r2SCAN+rVV10 gives P63/mmc Cr2AlC(0001) on F-43m ScPtSb(110) (remark: this method failed a lab check: work of separation) a work of separation (WoS) of 3.25 J m⁻². r2SCAN+rVV10 gives In4Te3 (100) with a SrMg2As2 (0001) overlayer a work of separation (WoS) of 0.75 J m⁻², a shortest interatomic distance across the interface of 2.66 Å and an interface dipole potential of -0.40 eV. r2SCAN+rVV10 gives AlInAs2 (100) [zincblende (110)] with a cubic SrZrO3 (110) overlayer a work of separation (WoS) of 1.91 J m⁻², a shortest interatomic distance across the interface of 1.78 Å and an interface dipole potential of -1.81 eV. r2SCAN+rVV10 gives Pm-3m LiTl(100) on Fm-3m ThN(100) a work of separation (WoS) of 1.41 J m⁻², a shortest interatomic distance across the interface of 3.30 Å and a Φ(film) − Φ(substrate) of 1.42 eV. r2SCAN+rVV10 gives TiO2 (112) (I4_1/amd) with an Yb (100) overlayer (remark: this method failed a lab check: work of separation) a work of separation (WoS) of 2.10 J m⁻². r2SCAN+rVV10 gives Pnnm Zr2Se(110) on Pnnm CuSe2(010) a work of separation (WoS) of 4.22 J m⁻², a shortest interatomic distance across the interface of 2.55 Å and a Φ(film) − Φ(substrate) of -1.76 eV. r2SCAN+rVV10 gives PbSe (100) with a TbAs (100) overlayer (remark: this method failed a lab check: work of separation) a work of separation (WoS) of 0.57 J m⁻². r2SCAN+rVV10 predicts that InF3 (11-20) with a ThP (100) overlayer (remark: this method failed a lab check: work of separation) has a work of separation (WoS) of 1.94 J m⁻².